First-principles data

We ran r2SCAN+rVV10 on SnZr2MgO6 (space group No. 146) and found that its calculated minimum direct band gap is 2.56 eV.
We ran HSE06 hybrid DFT on H4Si9O16 (space group No. 82) and found that its calculated minimum direct band gap is 8.10 eV.
We ran HSE06 hybrid DFT on Zn3(PO4)2 (zinc phosphate) (space group No. 14) and found that its calculated minimum direct band gap is 5.53 eV.
We ran r2SCAN+U on AgFe4F14 (space group Pnnm) and found that its calculated minimum direct band gap is 0.64 eV.